Computed values

rev-vdW-DF2 on r²SCAN+rVV10 geometries predicts that one He atom in SnO2 in non-crystalline form (at one cell's lowest site, centred 1.9 Å from the nearest atom of the undisturbed glass, closest contact He to O 2.27 Å) (remark: not checked against measurements; a learned potential made the glass) has a solution energy (relative to the free gas, negative if bound) of 0.49 eV.

RPBE on r²SCAN geometries predicts that a Nb interstitial defect in SiTi in Pnma, no. 62 (remark: not checked against measurements; it pushes an atom of Ti off its site) has a dissolution energy of Nb, referenced to bulk Nb of 4.97 eV.

DFT (r2SCAN) predicts that a substitutional Au impurity in Os in P6_3/mmc, no. 194 (remark: not checked against measurements) has a dissolution energy of Au, referenced to bulk Au of 2.23 eV.

PBEsol on r²SCAN geometries gives Hf on the Si site in Mo3Si in Pm-3n, no. 223 (remark: not checked against measurements) a solution energy of Hf relative to bulk Hf and bulk Si of 2.38 eV.

DFT (r2SCAN) gives Ni interstitial in hydrogenated amorphous silicon carbonitride (a-SiCN:H, 21 at.% H) (charge 0, mean over cells' lowest sites) (remark: not checked against measurements; the glass is a bond-switching model; the guest binds to a flaw of the glass in some cells; the glass settled further in some cells) a dissolution energy relative to bulk Ni of 0.38 eV and a solution energy relative to a free Ni atom of -4.21 eV.

r²SCAN on r²SCAN+rVV10 geometries predicts that one H2O molecule in GeSe in non-crystalline form (at one cell's lowest site, centred 2.83 Å from the nearest atom of the undisturbed glass, closest contact H to Se 2.36 Å) (remark: not checked against measurements; a learned potential made the glass) has a solution energy (relative to the free gas, negative if bound) of -0.34 eV.

optB86b-vdW on r²SCAN geometries gives Fe on the Si site in Si2Ta in P6_222, no. 180 (remark: not checked against measurements) a solution energy of Fe relative to bulk Fe and bulk Si of 1.14 eV.

r²SCAN+rVV10 on rescaled r²SCAN geometries gives boron trapped by the titanium vacancy in CNTi2 in I4_1/amd, no. 141 (B next to 1 N and 2 C, including the vacancy's formation, B taken from α-rhombohedral B, removed Ti referred to the pure element) (remark: not checked against measurements) a heat of solution without zero-point correction of 5.12 eV.

DFT (r2SCAN) predicts that an extra Sc atom in hydrogenated amorphous silicon nitride (SiN:H) with 20% H (charge +2, Fermi level at mid-gap, mean over cells' lowest sites) (remark: not checked against measurements; the glass is a bond-switching model; the guest binds to a flaw of the glass in some cells) has a dissolution energy relative to bulk Sc of 0.04 eV and a solution energy relative to a free Sc atom of -3.97 eV.

DFT (r2SCAN) predicts that a Na interstitial defect in N2TaTi in I4_1/amd, no. 141 (an ordered alloy) (remark: not checked against measurements; it pushes an atom of Ti off its site) has a dissolution energy of Na, referenced to bulk Na of 8.18 eV.

HSE06 on r²SCAN geometries gives an additional rhodium atom in the amorphous Ge2As3Se5 matrix (charge -1, Fermi level at mid-gap, mean over cells' lowest sites) (remark: not checked against measurements; a learned potential made the glass; the guest binds to a flaw of the glass in some cells; the glass settled further in some cells) a solution energy relative to a free Rh atom of -4.83 eV.

optB86b-vdW on r²SCAN geometries predicts that Zr on the Nb site in B2Nb in P6/mmm, no. 191 (remark: not checked against measurements) has a solution energy of Zr relative to bulk Zr and bulk Nb of -0.91 eV.

PBEsol on r²SCAN geometries predicts that In on the Pt site in Al2Pt in Fm-3m, no. 225 (remark: not checked against measurements) has a solution energy of In relative to bulk In and bulk Pt of 3.04 eV.

DFT (r2SCAN) predicts that an extra Ir atom in low-density amorphous SiO2 (charge +2, Fermi level at mid-gap, mean over cells' lowest sites) (remark: not checked against measurements; the glass is a bond-switching model) has a dissolution energy relative to bulk Ir of 8.06 eV and a solution energy relative to a free Ir atom of 0.95 eV.

optB86b-vdW on r²SCAN geometries gives Ag on the Si site in Pd2Si in P-62m, no. 189 (the lowest of the inequivalent sites) (remark: not checked against measurements) a solution energy of Ag relative to bulk Ag and bulk Si of 1.96 eV.

optB86b-vdW on r²SCAN geometries predicts that Sn on the Al site in AlSc in Pm-3m, no. 221 (remark: not checked against measurements) has a solution energy of Sn relative to bulk Sn and bulk Al of 0.10 eV.